Computed values

monoclinic HfO2 (P21/c, monoclinic), Nb_Hf–N_i pair, charge -1, spin 1/2, about C1 symmetry, nucleus: Hf with 7 O at 2.02 to 2.28 Å, 3.28 Å from the atom with the most spin by PBEsol on HSE06 geometries (remark: hardly checked against measurements for such a metal; this charge is never the stable one; the isotropic part lacks core polarization) → isotropic component of the ¹⁷⁷Hf hyperfine tensor 6.61 MHz, axial part (A∥ − A_iso)/2 of the ¹⁷⁷Hf hyperfine tensor 0.25 MHz